We ran LDA on CdBaOSe [P63mc] ((0001) in-plane biaxial strain of +1.5%) and found that its lowest optical phonon at the zone centre (negative if imaginary) is 44.78 cm⁻¹, its mean electronic relative permittivity is 5.841, its long-wavelength refractive index (mean over directions) is 2.417 and its birefringence (extraordinary less ordinary index) is -0.301.
We ran r2SCAN on VKOBr3Cl [P1] ((001) in-plane biaxial strain of -0.75%) (remark: without LO-TO splitting) and found that its highest zone-center phonon is 1008 cm-1.